Calculated properties

Tb on In2AsP(001) / r2SCAN / γ_int: -3.70 J m⁻²
H-terminated diamond(110) with a ScRh overlayer / r2SCAN / γ_int: 0.97 J m⁻²